With r2SCAN+rVV10, we obtain for a-Si₆₈N₃₂ (density 2.447 g/cm³) (remark: a learned potential made the glass) a pressure P of -4.1 GPa.
With r2SCAN+rVV10, we obtain for a-C₇₈H₁₆Si₆ (density 2.163 g/cm³) (remark: a learned potential made the glass) a pressure P of 1.0 GPa.